Computed values

| Crystal | Symmetry | System | Functional | Remark | Result |
|---|---|---|---|---|---|
| L12 Pt3Sn | - | W_Sn, substituted fraction x = 1/8 | r2SCAN | - | lattice constant a 4.017 Å; mean distance from the doped site to its 12 nearest neighbours 2.763 Å; change in volume per atom -0.598 % |
| HfNb2Si2 | P4/mbm | - | SG4 | doubtful: it includes the strain energy of another functional's geometry | formation energy -0.87 eV/atom |